Calculated properties

O vacancy plus Cl close to the interface between Al2O3 and the cation-terminated (001) face of In0.5Ga0.5As, 0.1 Å into the In0.5Ga0.5As from interface 1, its upper cation-terminated (001) face against Al2O3 / HISS (remark: one site in one model; shallow levels aren't counted; includes a wider rearrangement of the stack) / q (E_VBM ≤ EF ≤ E_CBM, In0.5Ga0.5As) 1 e